Calculated properties

TiGePTe2, two-dimensional (2D) nanosheet, ε_biax = +2% in plane by PET-OMat-S (machine-learned potential) -> strain energy Es 4.909 meV/atom, mean normal membrane stress (tension positive) 1.573 N/m
SnSSe [P2/m], +2% axial strain in the [001] direction by PBE+D3(BJ) -> V/N 24.3 Å³/atom
orthorhombic palladium diselenide by vdW-DF-cx -> mean density of states in a window of roughly ±0.4 eV centred on EF 0.575 states/eV per atom
vanadium nickel cadmium carbide (VNi5Cd2C2) [P4/mbm] by DFT (PBE) -> V/N 11.8 Å³/atom